First-principles data

gas-phase dissociative ionization e⁻ + AlH2(nPr) → AlH(nPr)⁺ + H + 2 e⁻ by r²SCAN-D4//ωB97X-D3(BJ) (remark: not checked against measurements) -> minimum energy thermochemically required for the reaction at 0 K 9.74 eV
gas-phase dissociative electron attachment e⁻ + GaMe(iPr) → Ga(iPr) + CH3⁻ by r²SCAN-D4//ωB97X-D3(BJ) (remark: not checked against measurements) -> minimum energy thermochemically required for the reaction at 0 K 1.62 eV
gas-phase dissociative ionization e⁻ + Ge(vinyl) → Ge⁺ + C2H3 + 2 e⁻ by PBE0-D3(BJ)//ωB97X-D3(BJ) (remark: not checked against measurements) -> minimum energy thermochemically required for the reaction at 0 K 10.83 eV
the gas-phase ion-pair formation e⁻ + Ru(OH)4 → Ru(OH)3⁺ + OH⁻ + e⁻ by CCSD(T)//ωB97X-D3(BJ) (remark: not checked against measurements) -> minimum energy thermochemically required for the reaction at 0 K 9.65 eV
the gas-phase dissociative ionization e⁻ + BCl2I → BClI⁺ + Cl + 2 e⁻ by PBE0-D3(BJ)//ωB97X-D3(BJ) (remark: not checked against measurements) -> minimum energy thermochemically required for the reaction at 0 K 12.07 eV
the gas-phase dissociative ionization e⁻ + Mo(NMe2) → Mo⁺ + NMe2 + 2 e⁻ by B2GP-PLYP-D3(BJ)//ωB97X-D3(BJ) (remark: not checked against measurements) -> minimum energy thermochemically required for the reaction at 0 K 9.30 eV
electron-attachment-induced cleavage of vapor-phase BFI into neutral BI and the atomic fluorine anion by B2GP-PLYP-D3(BJ)//ωB97X-D3(BJ) (remark: not checked against measurements) -> minimum energy thermochemically required for the reaction at 0 K 2.38 eV
the gas-phase dissociative electron attachment e⁻ + VCl3(NCO) → VCl2(NCO)⁻ + Cl by ωB97M-V//ωB97X-D3(BJ) (remark: not checked against measurements; far from the other functionals) -> minimum energy thermochemically required for the reaction at 0 K -0.21 eV
dissociative electron capture by LiI to give Li + I⁻ in the gas phase by B2GP-PLYP-D3(BJ)//ωB97X-D3(BJ) (remark: not checked against measurements) -> minimum energy thermochemically required for the reaction at 0 K 0.54 eV
gas-phase dissociative electron attachment e⁻ + SnCl(NMe2)2 → SnCl(NMe2)⁻ + NMe2 by PBE0-D3(BJ)//ωB97X-D3(BJ) (remark: not checked against measurements) -> minimum energy thermochemically required for the reaction at 0 K -0.18 eV
gas-phase ion-pair formation e⁻ + iPr-fmd → (CH3)2CHNCNCH(CH3)2⁺ + H⁻ + e⁻, parent molecule: the neutral radical of the N,N'-diisopropylformamidinato ligand by CCSD(T)//ωB97X-D3(BJ) (remark: not checked against measurements) -> minimum energy thermochemically required for the reaction at 0 K 9.16 eV
gas-phase dissociative ionization e⁻ + Cu(OMe)2 → Cu(OMe) + OCH3⁺ (rearranged) + 2 e⁻ by r²SCAN-D4//ωB97X-D3(BJ) (remark: not checked against measurements; the double hybrid and the other functionals disagree) -> minimum energy thermochemically required for the reaction at 0 K 10.46 eV
the gas-phase dissociative electron attachment e⁻ + MeCpH → C5H5⁻ (SMILES [C]1=CC=CC1) + CH3, parent molecule: 1-methylcyclopentadiene by CCSD(T)//ωB97X-D3(BJ) (remark: not checked against measurements) -> minimum energy thermochemically required for the reaction at 0 K 3.33 eV
gas-phase dissociative ionization e⁻ + TaO(OMe) → Ta(OMe)⁺ + O + 2 e⁻ by B2GP-PLYP-D3(BJ)//ωB97X-D3(BJ) (remark: not checked against measurements; a ground state's spin is unsure) -> minimum energy thermochemically required for the reaction at 0 K 14.76 eV
the gas-phase dissociative electron attachment e⁻ + In(allyl)Me2 → In(allyl)Me⁻ + CH3 by PBE0-D3(BJ)//ωB97X-D3(BJ) (remark: not checked against measurements; a structure keeps a stray imaginary mode) -> minimum energy thermochemically required for the reaction at 0 K 0.99 eV
the gas-phase dissociative ionization e⁻ + AlMe2(OH) → AlMe(OH) + CH3⁺ + 2 e⁻ by r²SCAN-D4//ωB97X-D3(BJ) (remark: not checked against measurements) -> minimum energy thermochemically required for the reaction at 0 K 13.39 eV
the gas-phase dissociative ionization e⁻ + C6H5I → Ph⁺ + I + 2 e⁻, parent molecule: iodobenzene by CCSD(T)//ωB97X-D3(BJ) -> minimum energy thermochemically required for the reaction at 0 K 11.08 eV
gas-phase dissociative electron attachment e⁻ + HfEt(NMe2)2 → Hf(NMe2)2⁻ + C2H5 by r²SCAN-D4//ωB97X-D3(BJ) (remark: not checked against measurements) -> minimum energy thermochemically required for the reaction at 0 K 2.66 eV
dissociative attachment of a free electron to NH₂Cl (gas phase, products NHCl⁻ and H) by B2GP-PLYP-D3(BJ)//ωB97X-D3(BJ) (remark: not checked against measurements) -> minimum energy thermochemically required for the reaction at 0 K 2.60 eV
gas-phase dissociative electron attachment e⁻ + RuMe(CO) → RuMe⁻ + CO by CCSD(T)//ωB97X-D3(BJ) (remark: not checked against measurements; some of this molecule's thresholds have a large triples correction) -> minimum energy thermochemically required for the reaction at 0 K 1.24 eV
the gas-phase ion-pair formation e⁻ + ScCl3(AsH3) → ScCl2(AsH3)⁺ + Cl⁻ + e⁻ by r²SCAN-D4//ωB97X-D3(BJ) (remark: not checked against measurements) -> minimum energy thermochemically required for the reaction at 0 K 7.96 eV
gas-phase ion-pair formation e⁻ + WCl5(NHMe) → WCl4(NHMe)⁺ + Cl⁻ + e⁻ by r²SCAN-D4//ωB97X-D3(BJ) (remark: not checked against measurements) -> minimum energy thermochemically required for the reaction at 0 K 6.65 eV
dissociative attachment of a free electron to CH₂BrI (gas phase, products CH₂I⁻ and Br) by r²SCAN-D4//ωB97X-D3(BJ) (remark: not checked against measurements) -> minimum energy thermochemically required for the reaction at 0 K 1.67 eV
gas-phase ion-pair formation e⁻ + SiCl2(SMe2) → SiCl(SMe2)⁺ + Cl⁻ + e⁻ by ωB97M-V//ωB97X-D3(BJ) (remark: not checked against measurements) -> minimum energy thermochemically required for the reaction at 0 K 6.85 eV
the gas-phase dissociative ionization e⁻ + PH2(OEt) → PH2 + OEt⁺ (rearranged) + 2 e⁻ by B2GP-PLYP-D3(BJ)//ωB97X-D3(BJ) (remark: not checked against measurements) -> minimum energy thermochemically required for the reaction at 0 K 9.63 eV
electron-attachment-induced cleavage of vapor-phase SnF₂Br₂ into neutral SnF₂Br and the atomic bromine anion by CCSD(T)//ωB97X-D3(BJ) (remark: not checked against measurements) -> minimum energy thermochemically required for the reaction at 0 K -0.20 eV
gas-phase dissociative electron attachment e⁻ + AlMe2(NH2) → AlMe(NH2) + CH3⁻ by ωB97M-V//ωB97X-D3(BJ) (remark: not checked against measurements) -> minimum energy thermochemically required for the reaction at 0 K 3.64 eV
gas-phase ion-pair formation e⁻ + MoCl2(PMe3) → MoCl(PMe3)⁺ + Cl⁻ + e⁻ by B2GP-PLYP-D3(BJ)//ωB97X-D3(BJ) (remark: not checked against measurements) -> minimum energy thermochemically required for the reaction at 0 K 6.99 eV
gas-phase dissociative electron attachment e⁻ + Ti(MeCp)F3 → Ti(MeCp)F2 + F⁻ by PBE0-D3(BJ)//ωB97X-D3(BJ) (remark: not checked against measurements) -> minimum energy thermochemically required for the reaction at 0 K 2.00 eV
dissociative attachment of a free electron to HfH₃ (gas phase, products HfH₂⁻ and H) by r²SCAN-D4//ωB97X-D3(BJ) (remark: not checked against measurements) -> minimum energy thermochemically required for the reaction at 0 K 2.57 eV
gas-phase ion-pair dissociation e⁻ + SnHCl₂ → SnCl₂⁺ + H⁻ + e⁻ by B2GP-PLYP-D3(BJ)//ωB97X-D3(BJ) (remark: not checked against measurements) -> minimum energy thermochemically required for the reaction at 0 K 10.35 eV
gas-phase dissociative ionization e⁻ + SnMe2(CF3) → SnMe(CF3) + CH3⁺ + 2 e⁻ by r²SCAN-D4//ωB97X-D3(BJ) (remark: not checked against measurements) -> minimum energy thermochemically required for the reaction at 0 K 11.72 eV